Computed values

According to PET-OMat-S+D3(BJ) (machine-learned potential), a neutral Ga vacancy (next to 3 P and 1 Sb) in InGaPSb (Cm) (36-atom cell, from the pure elements) has an E_f of 2.60 eV. According to HSE, Vac_Si^0 (site 1 of 8) in triclinic Si8Ge3Sn5 (No. 1) (32-atom supercell, elemental reference states) (remark: doubtful: it includes the strain energy of another functional's geometry) has an E_f of 2.40 eV.